DFT results

Q: What does r²SCANh give for InPa3N6 (Ia-3, no. 206)?
A: The calculated minimum direct energy gap is 1.84 eV, the calculated band-gap energy (incl. SOC) is 1.22 eV, the theoretical density is 9.58 g/cm^3 and the signed distance to the hull of all other phases (positive above) is 110 meV/atom.